Task: estimate the PBEsol ΔSCF on r2SCAN+rVV10 geometries result for a C atom (in a molecule with no bond to the surface; bonded to O and 2 C; one of 2 alike) of intact adsorbed acetylacetone (enol) on amorphous SiO2 with 4.1 OH groups/nm² (surface coverage 0.69 nm⁻²) (remark: not checked against measurements; one small patch, and a learned potential made the glass; the surface is metastable, as it has a lower form).
Answer: core-level C 1s binding-energy shift (relative to C bonded to O and 2 C in gaseous Hacac, C-O 1.25 Å, C-C 1.43 to 1.50 Å) 0.00 eV

Q: What does HSE06 ΔSCF on r2SCAN+rVV10 geometries give for a C atom (bonded to 3 H and C, and to Hf of the surface) of intact adsorbed AlMe2(OiPr) on fluorinated monoclinic HfO2(-111), with 18.3 F per nm² (coverage 0.76 per nm²) (remark: not checked against measurements; the surface is metastable, as it has a lower form; a bond of the surface opens)?
A: The core-level C 1s binding-energy shift (relative to C bonded to 3 H and C in gaseous AlMe2(OiPr)) is 2.11 eV.

Q: What does HSE06 ΔSCF on r2SCAN+rVV10 geometries give for a C atom (in a molecule with no bond to the surface; bonded to 2 H and 2 C; one of 2 alike) of intact adsorbed (benzene)(1,3-cyclohexadiene)ruthenium on amorphous Al2O3 with 7.2 OH groups/nm² (surface coverage 0.90 nm⁻²) (remark: not checked against measurements; one small patch, and a learned potential made the glass; the surface is metastable, as it has a lower form)?
A: The core-level C 1s binding-energy shift (relative to C bonded to 2 H and 2 C in gaseous Ru(C6H6)(chd)) is -0.43 eV.

Q: What does r2SCAN ΔSCF on r2SCAN+rVV10 geometries give for a C atom (in C10H14InO4; bonded to 3 H and C; one of 4 alike) of the adsorbed product of the step O-H* + In(acac)3 → O-In(acac)2* + Hacac on hydroxylated wurtzite ZnO(0001), with 5.6 bridging OH per nm² (coverage 0.92 per nm²) (remark: not checked against measurements; the slab has an unscreened polarization field; the product may have lower forms)?
A: The core-level C 1s binding-energy shift (relative to C bonded to 3 H and C in gaseous In(acac)3) is -1.39 eV, the initial-state part of the C 1s shift (relative to C bonded to 3 H and C in gaseous In(acac)3) is -0.55 eV and the final-state (screening) part of the C 1s shift (relative to C bonded to 3 H and C in gaseous In(acac)3) is -0.84 eV.

Task: estimate the PBEsol ΔSCF on r2SCAN+rVV10 geometries result for a C atom (in C6H16HfN2; bonded to 3 H and C; one of 2 alike) of the adsorbed product of the step O-H* + O-Hf(NEtMe)3* → (O)2Hf(NEtMe)2* + HNEtMe (earlier: Hf(NEtMe)4 binds at O-H and loses NEtMe as HNEtMe) on hydroxylated m-ZrO2(-111) slab with 4.5 bridge-bonded OH per nm² of surface (surface coverage 0.75 nm⁻²) (remark: not checked against measurements; the product may have lower forms).
Answer: core-level C 1s binding-energy shift (relative to C bonded to 3 H and C in gaseous Hf(NEtMe)4) -0.56 eV